DFT results

compound	space group	method	remark	mixing energy relative to Ni<sub>3</sub>PtN and Cr<sub>3</sub>PtN in the Pm-3m structure [meV/atom]
Cr5NiPt2N2	I4/mmm	r2SCAN meta-GGA	doubtful: the cell and its end members may not have kept one structure	-133.1